Simulation summary

r²SCAN run on Ru12W (No. 204), (001) face, 10.7 Å thin film finished: surface energy = 2.9 J/m2
r²SCAN run on Mo2W4C3 (No. 8), (010) face, 4.5 Å thin film finished: surface energy = 3.2 J/m2
DFT-LDA run on NiRuMo2 (No. 139), (100) face, 7.6 Å thin film (remark: doubtful: it includes the strain energy of another functional's geometry) finished: surface energy = 3.3 J/m2
r2SCAN+rVV10 run on L21 SnNi2Ti, (110) face, 4.3 Å thin film finished: surface energy = 1.8 J/m2
DFT-LDA run on orthorhombic Cu2GeSe3, (010) face, 5.8 Å thin film finished: surface energy = 0.5 J/m2
optB86b-vdW run on Au2IrMg3 (No. 123), (110) face, 4.4 Å thin film (remark: doubtful: it includes the strain energy of another functional's geometry) finished: surface energy = 1.3 J/m2
vdW-DF-cx run on Ti2Pt3 (Cmcm), (001) surface, 6.9 Å film (remark: doubtful: it includes the strain energy of another functional's geometry) finished: surface energy = 2.1 J/m2
HSE run on InAgSTe (No. 9), (010) face, 13.0 Å thin film finished: surface energy = 0.3 J/m2
HISS run on Cu4Pd4Mn (No. 139), (100) face, 7.9 Å thin film (remark: doubtful: it includes the strain energy of another functional's geometry) finished: surface energy = 1.7 J/m2
vdW-DF3-opt2 run on ZnIr3 (No. 139), (100) face, 9.6 Å thin film (remark: doubtful: it includes the strain energy of another functional's geometry) finished: surface energy = 2.8 J/m2
PET-OMat-S (machine-learned potential) run on AuAgSn2 (P21/m), (010) surface, 6.5 Å film finished: surface energy = 0.5 J/m2
HSE run on GaAuSe2 (No. 84), (101) face, 13.2 Å thin film finished: surface energy = 0.2 J/m2
HSE run on Sc2YN3 (No. 11), (100) face, 16.9 Å thin film finished: surface energy = 3.1 J/m2
HSE run on Pd3S2 (No. 155), (10-11) face, 17.5 Å thin film (remark: doubtful: it includes the strain energy of another functional's geometry) finished: surface energy = 0.5 J/m2
GGA-PBEsol run on GaAlNP (Pmc21), (110) surface, 9.1 Å film finished: surface energy = 0.8 J/m2
HSE run on RuRh4Pt4 (I4/mmm), (100) surface, 12.2 Å film (remark: doubtful: it includes the strain energy of another functional's geometry) finished: surface energy = 2.3 J/m2
HISS run on InGa4NAs4 (R3m), (11-20) surface, 7.8 Å film (remark: doubtful: it includes the strain energy of another functional's geometry) finished: surface energy = 0.7 J/m2
vdW-DF-cx run on Ni2Au3CuSn6 (P-31m), (11-20) surface, 3.6 Å film (remark: doubtful: it includes the strain energy of another functional's geometry) finished: surface energy = 1.0 J/m2
DFT-LDA run on YScNi2Zn (Imm2), (100) surface, 10.3 Å film (remark: doubtful: it includes the strain energy of another functional's geometry) finished: surface energy = 1.7 J/m2
r²SCAN run on MgCaGe (No. 62), (001) face, 12.4 Å thin film finished: surface energy = 0.9 J/m2
PET-OMat-S (machine-learned potential) run on BaIrAs2 (Cmcm), (100) surface, 11.5 Å film finished: surface energy = 0.7 J/m2
r²SCAN run on AgZnGa (P3m1), (11-20) surface, 5.8 Å film finished: surface energy = 0.8 J/m2
HISS run on AlZnCuNi (No. 99), (110) face, 8.2 Å thin film (remark: doubtful: it includes the strain energy of another functional's geometry) finished: surface energy = 1.5 J/m2
PET-OMat-S (machine-learned potential) run on AgCo3Nb2 (No. 40), (010) face, 8.3 Å thin film finished: surface energy = 1.9 J/m2
rev-vdW-DF2 run on Ba3Sr (P-6m2), (11-20) surface, 4.3 Å film (remark: doubtful: it includes the strain energy of another functional's geometry) finished: surface energy = 0.4 J/m2
PET-OMat-S (machine-learned potential) run on ordered V2Ge0.5Si0.5N (No. 187), (11-20) face, 4.4 Å thin film finished: surface energy = 1.9 J/m2
DFT-LDA run on NiCaAsN (No. 129), (100) face, 7.3 Å thin film (remark: doubtful: it includes the strain energy of another functional's geometry) finished: surface energy = 1.4 J/m2
MACE-MPA-0 (machine-learned potential) run on AgPd8Fe2 (No. 12), (100) face, 19.8 Å thin film finished: surface energy = 1.8 J/m2
r2SCAN+D4 run on Au5Ag6Zn (Immm), (001) surface, 6.0 Å film (remark: doubtful: it includes the strain energy of another functional's geometry) finished: surface energy = 1.3 J/m2
r²SCAN run on AuCuSn2 (P-3m1), (10-10) surface, 3.7 Å film finished: surface energy = 0.6 J/m2
r²SCAN run on Zn2Co3Ge2 (No. 166), (0001) face, 6.4 Å thin film finished: surface energy = 1.5 J/m2
r²SCAN run on V5Se4 (No. 87), (110) face, 6.5 Å thin film (remark: doubtful) finished: surface energy = 0.4 J/m2